* Sc2OCl3 (C2/m): r2SCAN+rVV10 electron effective mass 8.20 m_e
* Ag3 F7 Ti1 (R3m, no. 160): r2SCAN electron effective mass 0.72 m_e
* Br8 Cs1 Ge2 Np1 (R-3, no. 148): r2SCAN+rVV10 electron effective mass 5.60 m_e
* Ag1 Ba1 F6 (P-1, no. 2): r2SCAN electron effective mass 9.10 m_e
* Bi2 Br1 Cl1 O2 (P4mm, no. 99): r2SCAN+rVV10 electron effective mass 0.37 m_e
* Cd2 Cs2 O3 (P2_1/c, no. 14): r2SCAN electron effective mass 0.24 m_e
* Cl6 Li1 Rb2 Ti1 (C2/m, no. 12): r2SCAN+U+rVV10 electron effective mass 9.00 m_e
* monoclinic ferric arsenate: r2SCAN+U electron effective mass 38.00 m_e
* C13H18N4O2S (P-1, no. 2): r2SCAN+rVV10 electron effective mass 9.70 m_e
* Ca2MnSbO6 (P-1): r2SCAN+U electron effective mass 1.90 m_e
* Li1 N2 O6 Rb1 (C2/c, no. 15): r2SCAN electron effective mass 3.80 m_e
* F2 O3 Tc2 (P-1, no. 2): r2SCAN electron effective mass 1.50 m_e
* Cu2 Ni1 O24 P6 V3 (P1, no. 1): r2SCAN+U electron effective mass 6.00 m_e
* Pb2ReF8 (P-1): r2SCAN+rVV10 electron effective mass 20.00 m_e
* Np1 S4 Sn1 Tl2 (P2/m, no. 10): r2SCAN+rVV10 electron effective mass 4.30 m_e
* wurtzite-stannite copper cadmium germanium selenide: r2SCAN electron effective mass 0.07 m_e
* Br7 Cs1 K2 Sn2 (Imm2, no. 44): r2SCAN+rVV10 electron effective mass 0.35 m_e
* Mg14MnCrO16 (Pmmm): r2SCAN+U electron effective mass 0.83 m_e
* CrAsO4 (Pnma): r2SCAN+U electron effective mass 1.70 m_e
* SnO(SO4) (C2/c): r2SCAN electron effective mass 0.63 m_e
* K2Fe(AsO4)2 (P-3): r2SCAN+U electron effective mass 46.00 m_e
* Cl1 Co1 S1 (C2/m, no. 12): r2SCAN+rVV10 electron effective mass 0.85 m_e
* Cs1 O5 Pa1 Sr2 (Immm, no. 71): r2SCAN electron effective mass 12.00 m_e
* Ba1 Li3 N3 Re1 (R-3, no. 148): r2SCAN electron effective mass 0.92 m_e
* (C4H4N2)(C6H2O2F4) (P-1, no. 2): r2SCAN+rVV10 electron effective mass 8.00 m_e
* NaCeTi2O6 (R32): r2SCAN+U electron effective mass 0.97 m_e
* Ga1 Ni2 Sb1 Ti2 (I-42d, no. 122): r2SCAN electron effective mass 0.97 m_e
* cobalt niobate (CoNb2O6) (C2/m, no. 12): r2SCAN+U electron effective mass 1.70 m_e
* CaCm2S4 (I-42d, no. 122): r2SCAN electron effective mass 1.10 m_e
* Cu2 Rb1 Sc3 Te6 (C2/m, no. 12): r2SCAN+rVV10 electron effective mass 0.67 m_e
* Li2PdSe2 (Cmc21): r2SCAN electron effective mass 0.45 m_e
* Ba3 Np1 S6 (R-3c, no. 167): r2SCAN+rVV10 electron effective mass 3.20 m_e